First-principles data

In₃Lu₃Te₂Se₄ in P1 was studied in WC (remark: doubtful: it includes the strain energy of another functional's geometry), where its energy of mixing from LuInSe2 and LuInTe2 in the R3m structure equals 18.36 meV/atom.